First-principles data

r²SCAN run on BaCaMn4Bi4 in Pm (remark: not the ground state) finished: mean interatomic distance between calcium and its 6 nearest neighbouring atoms = 3.367 Å, mean interatomic distance between barium and its 6 nearest neighbouring atoms = 3.491 Å
r²SCAN run on CdCa4O5 (cadmium calcium oxide) in C2/m finished: mean interatomic distance between calcium and its 6 nearest neighbouring atoms = 2.391 Å
HSE run on CaMgV4O10 (calcium magnesium vanadium oxide) in Amm2 finished: mean interatomic distance between calcium and its 6 nearest neighbouring atoms = 2.297 Å
r²SCAN run on Sr3CaZr4N8 (strontium calcium zirconium nitride) in C2/m finished: mean interatomic distance between calcium and its 6 nearest neighbouring atoms = 2.569 Å, mean interatomic distance between strontium and its 6 nearest neighbouring atoms = 2.489 Å
HSE run on CaMg3F8 (calcium magnesium fluoride) in Immm finished: mean interatomic distance between calcium and its 6 nearest neighbouring atoms = 2.210 Å